Simulation summary

[r²SCAN] YNi₄PdP₃ (Cmcm): net moment = 0.0 μB per atom
[r²SCAN] Cs₃Ag₃P₂ (Cmcm): net moment = 0.0 μB per atom
[r²SCAN+U] Rb₄Fe₅O₁₀ (I-4): net moment = 0.0 μB per atom
[r²SCAN] HfZr₂Si₃O₁₂ (Fddd): net moment = 0.0 μB per atom
[r²SCAN] KAgSe (P4/nmm): net moment = 0.0 μB per atom
[r²SCAN+rVV10] Pa5Bi3 (P63/mcm): net moment = 0.9 μB per atom
[r²SCAN+U] MnFeCrO₄ (Imma): net moment = 0.4 μB per atom [observed: MnFeCrO4 (spinel, Fd-3m): saturation moment per atom 0.0357 μB]
[PBE] ordered CoGa₀.₅Al₂.₅ (P-6m2): net moment = 0.0 μB per atom